BaSc₂ZrO₆ in C2/m, no. 12 by DFT-r2SCAN => crystal density 4.15 g/cc, energy above the convex hull of competing phases 127 meV per atom, E_coh 6.88 eV atom⁻¹
ZrCoPd₂ in P4/mmm, no. 123 by DFT-r2SCAN => crystal density 10.04 g/cc, energy above the convex hull of competing phases 80 meV per atom, E_coh 5.21 eV atom⁻¹, density of states at the Fermi level 0.27 per eV per atom
Sc₂HfN in P6₃/mmc, no. 194 by DFT-r2SCAN => crystal density 6.77 g/cc, energy above the convex hull of competing phases 54 meV per atom, E_coh 5.85 eV atom⁻¹, density of states at the Fermi level 0.60 per eV per atom
Mg₄TaN₄ in P-1, no. 2 by DFT-r2SCAN => crystal density 5.29 g/cc, energy above the convex hull of competing phases 85 meV per atom
Mn₃Co₂Ge₅ in P2/m, no. 10 by DFT-r2SCAN => crystal density 7.09 g/cc, energy above the convex hull of competing phases 100 meV per atom, E_coh 3.93 eV atom⁻¹, density of states at the Fermi level 0.50 per eV per atom
La₂PtO₅ in P2₁/c, no. 14 by r2SCAN+rVV10 => crystal density 8.65 g/cc, energy above the convex hull of competing phases 1 meV per atom, E_coh 6.27 eV atom⁻¹
Cr₇Ge in P4/mmm, no. 123 by DFT-r2SCAN => crystal density 6.07 g/cc, energy above the convex hull of competing phases 232 meV per atom, E_coh 3.31 eV atom⁻¹, density of states at the Fermi level 0.30 per eV per atom
Ca₄PdO₆ in R-3c, no. 167 by DFT-r2SCAN => crystal density 4.33 g/cc, energy above the convex hull of competing phases -2 meV per atom, E_coh 5.22 eV atom⁻¹
Cs₃Mn₃GaAsF₉ in C222, no. 21 by DFT-r2SCAN => crystal density 5.07 g/cc, E_coh 4.08 eV atom⁻¹
Au₂TaF₃ in P1, no. 1 by DFT-r2SCAN => crystal density 11.02 g/cc, energy above the convex hull of competing phases 62 meV per atom, E_coh 4.95 eV atom⁻¹, density of states at the Fermi level 0.15 per eV per atom
GaAlBN₃ in P2₁, no. 4 by DFT-r2SCAN => crystal density 4.26 g/cc, E_coh 5.54 eV atom⁻¹
CdTe in Pbca, no. 61 by DFT-r2SCAN => crystal density 5.54 g/cc, energy above the convex hull of competing phases 26 meV per atom, E_coh 2.21 eV atom⁻¹; vs lab value: CdTe (F-43m): density = 5.85 g/cm³ (polycrystal, hot-pressed), cohesive energy = 2.08 eV per atom (four-coordinate structure)